{"compound": "amorphous InGaZnO4 of low density (5.53 g/cm³)", "system": "O atom (bonded to 2 In and 2 Zn at 2.04 to 2.22 Å), defect-free, quenched sample 2", "method": "HSE06 on r2SCAN geometries", "remark": "such values missed their lab check; a learned potential made the glass; the sign means little, as η is near 1", "quadrupole coupling C_Q of ¹⁷O [MHz]": -3.04}